First-principles data

formula	symmetry	functional	remark	average nearest-neighbor distance at the 3-coordinate Sn site [Å]
SnAl2BaO6	R32	PBEsol	doubtful	2.060